Formula & Symmetry & Method & Result \\
\hline
tantalum niobium carbide TaNbC$_{2}$ & R-3m & r²SCAN & width of the spectral range with hyperbolic behavior 0.00 eV; chroma C* 21; color coordinate L* 75; a* (redness/greenness) 5; b* 20; smallest eigenvalue of the plasma frequency tensor 6.83 eV \\
YGa intermetallic & Cmcm & r2SCAN+rVV10 & width of the spectral range with hyperbolic behavior 0.00 eV; chroma C* 7; color coordinate L* 72; a* (redness/greenness) 0.00; b* 7; smallest eigenvalue of the plasma frequency tensor 2.63 eV \\
tantalum nickel phosphide TaNiP & Pnma & r²SCAN & width of the spectral range with hyperbolic behavior 0.00 eV; chroma C* 3; color coordinate L* 75; a* (redness/greenness) 0.00; b* 3; smallest eigenvalue of the plasma frequency tensor 2.30 eV \\
YAl2 & Fd-3m & r²SCAN & width of the spectral range with hyperbolic behavior 0.00 eV; chroma C* 7; color coordinate L* 84; a* (redness/greenness) -3; b* 7; smallest eigenvalue of the plasma frequency tensor 3.74 eV \\
ScMg2Ga2Al5 & Cmmm & r²SCAN & width of the spectral range with hyperbolic behavior 0.00 eV; chroma C* 2; color coordinate L* 88; a* (redness/greenness) -2; b* 1; smallest eigenvalue of the plasma frequency tensor 5.30 eV \\
niobium phosphide NbP$_{2}$ & C2/m & r²SCAN & width of the spectral range with hyperbolic behavior 0.00 eV; chroma C* 1; color coordinate L* 74; a* (redness/greenness) 0.00; b* 1; solar absorptance α$_{s}$ (flat surface) 53 % \\
θ-TaN & P-6m2 & r²SCAN & width of the spectral range with hyperbolic behavior 0.00 eV; color coordinate L* 71 \\
LiPd$_{2}$Sn intermetallic & Fm-3m & r²SCAN & width of the spectral range with hyperbolic behavior 0.00 eV; chroma C* 24; color coordinate L* 79; a* (redness/greenness) 8; b* 22; smallest eigenvalue of the plasma frequency tensor 7.63 eV \\
palladium telluride PdTe$_{5}$ & P2/m & r²SCAN & width of the spectral range with hyperbolic behavior 0.10 eV; chroma C* 2; color coordinate L* 87; a* (redness/greenness) 2; b* 1; smallest eigenvalue of the plasma frequency tensor 2.01 eV \\
barium nickel antimonide BaNi$_{2}$Sb$_{2}$ & I4/mmm & r2SCAN+rVV10 & width of the spectral range with hyperbolic behavior 0.00 eV; chroma C* 12; color coordinate L* 68; a* (redness/greenness) 8; b* 10; smallest eigenvalue of the plasma frequency tensor 4.18 eV \\
ThCoIn$_{5}$ intermetallic & P4/mmm & r²SCAN & width of the spectral range with hyperbolic behavior 0.00 eV; chroma C* 4; color coordinate L* 84; a* (redness/greenness) -3; b* 2; smallest eigenvalue of the plasma frequency tensor 2.46 eV \\
thorium telluride ThTe & Pm-3m & r2SCAN+rVV10 & width of the spectral range with hyperbolic behavior 0.00 eV; chroma C* 14; color coordinate L* 67; a* (redness/greenness) 2; b* 14; smallest eigenvalue of the plasma frequency tensor 4.38 eV \\
CsZnSbTe$_{3}$ & Cmcm & r2SCAN+rVV10 & width of the spectral range with hyperbolic behavior 0.00 eV; chroma C* 6; color coordinate L* 72; a* (redness/greenness) -4; b* 5; solar absorptance α$_{s}$ (flat surface) 60 % \\
Zr2Se & P63/mmc & r2SCAN+D4 & width of the spectral range with hyperbolic behavior 0.00 eV; chroma C* 6; color coordinate L* 75; a* (redness/greenness) -2; b* 6; smallest eigenvalue of the plasma frequency tensor 1.56 eV \\
Ti3AlC & Pm-3m & r²SCAN & width of the spectral range with hyperbolic behavior 0.00 eV; chroma C* 5; color coordinate L* 79; a* (redness/greenness) -5; b* -2; smallest eigenvalue of the plasma frequency tensor 3.14 eV \\
YNiIn & P-62m & r²SCAN & width of the spectral range with hyperbolic behavior 0.00 eV; plasmonic quality factor −ε$_{1}$/ε$_{2}$ at 633 nm 0.00; avg. imaginary dielectric constant from band-to-band transitions (800–2500 nm) 27.2 \\
Li$_{2}$PdPt intermetallic & R-3m & r²SCAN & width of the spectral range with hyperbolic behavior 1.38 eV; chroma C* 3; color coordinate L* 80; a* (redness/greenness) 1; b* 3; smallest eigenvalue of the plasma frequency tensor 3.13 eV \\
Mg2Ga & P-62m & r²SCAN & width of the spectral range with hyperbolic behavior 0.00 eV; chroma C* 2; color coordinate L* 90; a* (redness/greenness) 0.00; b* -2; smallest eigenvalue of the plasma frequency tensor 3.88 eV \\
Mg$_{2}$Cd intermetallic & I4$_{1}$/amd & r²SCAN & width of the spectral range with hyperbolic behavior 0.00 eV; chroma C* 0.00; color coordinate L* 95; a* (redness/greenness) 0.00; b* 0.00; smallest eigenvalue of the plasma frequency tensor 6.89 eV \\
YThSbTe & R3m & r²SCAN & width of the spectral range with hyperbolic behavior 0.00 eV; chroma C* 10; color coordinate L* 56; a* (redness/greenness) 2; b* -10; smallest eigenvalue of the plasma frequency tensor 4.34 eV \\
BaCu2Sb2 & I4/mmm & r²SCAN & width of the spectral range with hyperbolic behavior 0.00 eV; chroma C* 7; color coordinate L* 76; a* (redness/greenness) -1; b* 7; smallest eigenvalue of the plasma frequency tensor 2.74 eV \\
Zr2CuSb3 & P-4m2 & r²SCAN & width of the spectral range with hyperbolic behavior 0.06 eV; chroma C* 2; color coordinate L* 71; a* (redness/greenness) 2; b* 0.00; smallest eigenvalue of the plasma frequency tensor 1.79 eV \\
K$_{2}$Mg$_{8}$Cd$_{9}$ intermetallic & R-3m & r²SCAN & width of the spectral range with hyperbolic behavior 0.00 eV; chroma C* 1; color coordinate L* 91; a* (redness/greenness) 0.00; b* 1; smallest eigenvalue of the plasma frequency tensor 4.24 eV \\
NaAuSn intermetallic & Pnma & r²SCAN & width of the spectral range with hyperbolic behavior 0.00 eV; chroma C* 4; color coordinate L* 82; a* (redness/greenness) -2; b* 3; smallest eigenvalue of the plasma frequency tensor 3.23 eV \\
sodium cadmium tin arsenide Na$_{2}$Cd$_{3}$SnAs$_{4}$ & Cm & r2SCAN+rVV10 & width of the spectral range with hyperbolic behavior 0.00 eV; chroma C* 5; color coordinate L* 66; a* (redness/greenness) 1; b* -5; solar absorptance α$_{s}$ (flat surface) 66 % \\
TiRhPt2 & P4/mmm & r²SCAN & width of the spectral range with hyperbolic behavior 0.00 eV; chroma C* 6; color coordinate L* 84; a* (redness/greenness) 2; b* -5; smallest eigenvalue of the plasma frequency tensor 4.47 eV \\
lithium copper telluride LiCuTe$_{2}$ & Pmm2 & r2SCAN+rVV10 & width of the spectral range with hyperbolic behavior 1.50 eV; chroma C* 12; color coordinate L* 69; a* (redness/greenness) 0.00; b* 12; smallest eigenvalue of the plasma frequency tensor 1.47 eV \\
CaInAl intermetallic & Pnma & r²SCAN & width of the spectral range with hyperbolic behavior 0.00 eV; chroma C* 3; color coordinate L* 82; a* (redness/greenness) -2; b* -2; smallest eigenvalue of the plasma frequency tensor 2.61 eV \\
Ca$_{2}$Sn intermetallic & P6$_{3}$/mmc & r2SCAN+rVV10 & width of the spectral range with hyperbolic behavior 0.00 eV; chroma C* 7; color coordinate L* 80; a* (redness/greenness) -5; b* 4; solar absorptance α$_{s}$ (flat surface) 53 % \\
InTe & P63/mmc & r2SCAN+rVV10 & width of the spectral range with hyperbolic behavior 0.00 eV; chroma C* 8; color coordinate L* 72; a* (redness/greenness) -6; b* -5; smallest eigenvalue of the plasma frequency tensor 4.13 eV \\
Y3Pd2Pt4In3 & I4/mmm & r²SCAN & width of the spectral range with hyperbolic behavior 0.00 eV; chroma C* 41; color coordinate L* 83; a* (redness/greenness) 1; b* 41; smallest eigenvalue of the plasma frequency tensor 5.04 eV \\
Li$_{2}$Cd$_{2}$In intermetallic & R-3m & r²SCAN & width of the spectral range with hyperbolic behavior 0.00 eV; chroma C* 2; color coordinate L* 88; a* (redness/greenness) -1; b* 1; smallest eigenvalue of the plasma frequency tensor 6.76 eV \\